Crystal; Space group; Case; Theory; Remark; Result
CaBiO3; R3, rhombohedral; -; r2SCAN; doubtful; electron effective mass 4.19 electron masses
CaFeO2; P4/mmm, tetragonal; -; r2SCAN+rVV10; -; "density of states within about 0.2 eV of the Fermi level 0.293 states/eV per atom; mean Fermi velocity 3.854 10⁵ m/s; spin polarisation near the Fermi level -64.70 %; largest spin moment on one atom 3.215 μB"
KRhO2; R3m, rhombohedral; -; PBEsol; -; elastic Debye temperature 455.1 K
Zn3SSe2; I-4m2, tetragonal; +2.4% biaxial strain in the (001) plane, other dimensions held; r2SCAN; -; "mean distance to the nearest neighbour 2.439 Å; shortest distance from S to its first shell of neighbours 2.399 Å; longest distance from S to its first shell of neighbours 2.399 Å"